{"compound": "IrNb3S8", "space_group": "C2/m", "method": "r2SCAN+rVV10", "N(E_F) [per eV per atom]": 0.26}
{"compound": "tetragonal CuMgP", "space_group": "P4/nmm", "method": "r2SCAN", "shear modulus [GPa]": 49.5, "Young's modulus E [GPa]": 128, "transverse contraction ratio": 0.29, "ρ [g/cm^3]": 4.40, "bulk modulus B [GPa]": 99.5, "universal anisotropy": 1.4}
{"compound": "CaNi2O4", "space_group": "C2/m", "method": "r2SCAN+U", "Ni 3d PDOS per atom integrated over occupied states": 8.1, "VBM-referenced center of mass of the occupied Ni 3d partial DOS [eV]": -3.81, "O 2p PDOS per atom integrated over occupied states": 5.1, "VBM-referenced center of mass of the occupied O 2p partial DOS [eV]": -3.35}
{"compound": "Mg6AuZn2", "space_group": "P-3m1", "method": "r2SCAN", "resistivity–mean free path product along the worst axis [×10⁻¹⁶ Ω m²]": 14.5}